bare Ru(0001), reaction AlCl3 → AlCl2* + Cl* at a full inhibitor layer of (dimethylamino)trimethylsilane (bound by SiMe3(NMe2) → SiC5H14N* + ½ H2; 1.9 per nm²), less one molecule per cell,, 1.57 nm² cell | r²SCAN+rVV10 (remark: not checked against measurements) | reaction energy to the adsorbed products, relative to the separated reactants: -3.20 eV
pristine Cu(111), reaction AlCl3 → AlCl2* + Cl*, 0.88 nm² periodic slab model | optB88-vdW//r²SCAN+rVV10 (remark: not checked against measurements) | reaction energy to the adsorbed products, relative to the separated reactants: -1.10 eV
pristine Mo(110), reaction Mo(CO)6 → Mo(CO)5* + CO* at a full inhibitor layer of 2,2,6,6-tetramethyl-3,5-heptanedione (enol) (bound by Hthd → C11H19O2* + ½ H2; 1.3 per nm²), less one molecule per cell,, 1.54 nm² periodic slab model | r²SCAN+rVV10 (remark: not checked against measurements) | reaction energy to the adsorbed products, relative to the separated reactants: -5.87 eV
α-cristobalite SiO$_2$(101) slab terminated with chlorine at 4.9 atoms/nm², reaction Mo(CO)6 → Mo(CO)5* + CO, 1.63 nm² periodic slab model | rev-vdW-DF2//r²SCAN+rVV10 (remark: not checked against measurements) | reaction energy to the adsorbed products, relative to the separated reactants: 0.95 eV | reaction energy between isolated reactants and isolated products: 1.08 eV | E$_{des}$ of the gaseous product: 0.13 eV
surface reaction CH$_3$CHC* → CH$_2$CHC* + H* on the Ni-terminated δ-Ni$_2$Si(100) surface (axes b < a < c) | RPBE//rev-vdW-DF2 (remark: not checked against measurements) | surface reaction energy ΔE, each adsorbate in its own cell: 0.41 eV
W(CH$_2$)(CH$_3$)(ads) → W(CH$_3$)(ads) + CH$_2$(ads) on W(110) | r²SCAN+rVV10//rev-vdW-DF2 (remark: this method puts whole depositions too far uphill) | surface reaction energy ΔE, each adsorbate in its own cell: 0.03 eV
hydrogenated amorphous silicon-carbon alloy (a-SiC:H) with 42 at.% H (model composition Si$_{40}$C$_{44}$H$_{60}$), reaction Si-Si + NH3 → Si-NH2 + H-Si of one molecule with one Si-Si bond, single representative site, bond length 2.33 Å, nearest neighbors 1 H, 1 C and 2 Si for the attacked Si and 3 C and 1 Si for the leaving Si, whose other bonds lie at 99°, 103° and 114° to the breaking bond | r²SCAN+rVV10 (remark: this method missed its lab check on reaction energies; the glass is a bond-switching model; other bonds change too) | overall reaction energy from the free gas molecule and guest-free glass to the product (negative if downhill): 1.49 eV
surface reaction CCF$_2$_ads → CCF_ads + F_ads on single-crystal Ir(111) | optB88-vdW//rev-vdW-DF2 (remark: not checked against measurements) | surface reaction energy ΔE, each adsorbate in its own cell: 0.70 eV
breakup of a C6 chain into CCCCC and atomic carbon (all adsorbed) on the (211) face of rhodium, chain-C6: a chain of bare carbon atoms | r²SCAN+rVV10//rev-vdW-DF2 (remark: not checked against measurements; the slab's lower magnetic state isn't used) | surface reaction energy ΔE, each adsorbate in its own cell: -0.49 eV
H/O/TiN(111) with a full O layer on the next-layer N sites and an H:O ratio of 1:3, H sitting on O, reaction O-H* + MoO2Br2 → O-MoOBr2(OH)*, 0.93 nm² periodic slab model | rev-vdW-DF2//r²SCAN+rVV10 (remark: not checked against measurements) | reaction energy to the adsorbed products, relative to the separated reactants: -1.04 eV
adsorbate-free amorphous HfO$_2$, reaction HfCl4 → HfCl3* + Cl* at a full inhibitor layer of (dimethylamino)trimethylsilane (bound by SiMe3(NMe2) → SiC3H9* + C2H6N*; 0.8 per nm²), 1.19 nm² periodic slab model | HSE06-D3(BJ)//r²SCAN+rVV10 (remark: not checked against measurements; one patch of a glass that a learned potential made) | reaction energy to the adsorbed products, relative to the separated reactants: -3.71 eV
the reaction Al(N(CH3)2)(Cp)* → Al(N(CH3)2)* + (Cp)* on Al-terminated Al3Ti(110) | rev-vdW-DF2 (remark: this method puts whole depositions too far uphill) | surface reaction energy ΔE, each adsorbate in its own cell: 0.82 eV
reaction Mo(N(CH3)2)(NH)* → Mo(N(CH3)2)N* + H* on Mo/N-terminated β-Mo2N(001) | optB88-vdW//rev-vdW-DF2 (remark: this method puts whole depositions too far uphill) | surface reaction energy ΔE, each adsorbate in its own cell: 0.21 eV
ScHCl$_2$(a) → ScCl$_2$(a) + H(a) on Al$_3$Sc(111)-Al/Sc | rev-vdW-DF2 (remark: this method puts whole depositions too far uphill) | surface reaction energy ΔE, each adsorbate in its own cell: -0.10 eV
the reaction AlH(CH3)2I* → AlH(CH3)I* + CH3* on Al-terminated Al3Ta(110) | RPBE//rev-vdW-DF2 (remark: this method puts whole depositions too far uphill) | surface reaction energy ΔE, each adsorbate in its own cell: -0.27 eV
Si(001)-(2×1), bare except at the reaction site, reaction PHC(CH3)3* → PC(CH3)3* + H* (decomposition of an adsorbed fragment; the group's H moves to a surface Si atom that is three or more bonds from its site, and its P atom bonds to a surface Si atom that is two bonds from its site) at the two atoms of one dimer (Si-PHC(CH3)3 and Si-H), 2.36 nm² simulation cell | rev-vdW-DF2//r²SCAN+rVV10 (remark: not checked against measurements) | energy change of the reaction: -0.31 eV | reaction energy into the product at the optimal site identified: -0.57 eV
Ru–O bond cleavage in adsorbed RuO, leaving Ru* and O*, on RuAl(100) with Al termination | RPBE//rev-vdW-DF2 (remark: this method puts whole depositions too far uphill) | surface reaction energy ΔE, each adsorbate in its own cell: -0.57 eV
TiBr$_4$(ads) → TiBr$_3$(ads) + Br(ads) on TiSi(210) (Si termination, b < c < a setting) | RPBE//rev-vdW-DF2 (remark: this method puts whole depositions too far uphill) | surface reaction energy ΔE, each adsorbate in its own cell: -0.53 eV
reaction H2* + Br* → HBr* + H* on Si-terminated C49-TiSi2(021) (axes a < c < b) | r²SCAN+rVV10//rev-vdW-DF2 (remark: not checked against measurements) | surface reaction energy ΔE, each adsorbate in its own cell: 0.97 eV